According to GGA-PBEsol, KTl2AsO4 in I-42m, tetragonal has a hole mass (harmonic mean over directions) of 0.400 m_e. At the PBE+D3(BJ) level, WMoS2Se2 in P-6m2 (-3% biaxial strain in the (0001) plane) shows a volume of 17.6 Å³ per atom.